r²SCAN gives RbTl2PuF6 (space group P21/c) a distance to the next valence band of its spin of 0.00 eV.
r2SCAN+U predicts that CaMoSbO6 (space group C2/c) has a distance to the next valence band of its spin of 0.00 eV.